Calculated properties

formula & symmetry & case & method & result \\
\hline
Na₄Mg₂Sn₆B₉N₉Se₁₆ & P3m1 & - & r2SCAN+rVV10 & calculated density 4.56 g cm⁻³; energy relative to the most stable decomposition products 35 meV/atom; cohesive energy (E_coh) 4.75 eV per atom \\
Ba2HgTe2 & P4/nmm & neutral Te vacancy, Te-rich & r2SCAN+rVV10 & ΔEf 3.53 eV \\